LDA gives C substituting for N in CaSnN2 (I-42d) (1 in 16) a net spin magnetisation per cell of 1 Bohr magnetons and a largest local spin magnetic moment μ_spin of 0.698 Bohr magnetons.